First-principles data

Crystal & Symmetry & Theory & Magnetic moment at the Co site [Bohr magnetons] & Magnetic moment at the Ge site [Bohr magnetons] \\
\hline
CoRhGe & P4/nmm & r2SCAN & 1.68 & -0.03 \\